DFT results

antipolar o-HfO2 (100) film (Pbca, freestanding, 4 cation layers thick), indexed on a 10.0 × 5.2 × 5.0 Å cell, bare / r2SCAN on r2SCAN+rVV10 geometries (remark: not checked against measurements) / bulk energy of the parent phase with respect to monoclinic P21/c bulk: 44.1 meV per cation
antipolar o-Hf0.5Zr0.5O2 (011) film (Pbca, freestanding, 3 cation layers thick), indexed on a 10.0 × 5.2 × 5.1 Å cell, Hf and Zr in alternate planes, bare / r2SCAN on r2SCAN+rVV10 geometries (remark: not checked against measurements) / bulk energy of the parent phase with respect to monoclinic P21/c bulk: 40.9 meV per cation
a free-standing (100) film of 8 cation layers cut from cubic (Fm-3m) ZrO2, bare, held to its symmetry / r2SCAN+rVV10 (remark: not checked against measurements) / bulk energy of the parent phase with respect to monoclinic P21/c bulk: 138.1 meV per cation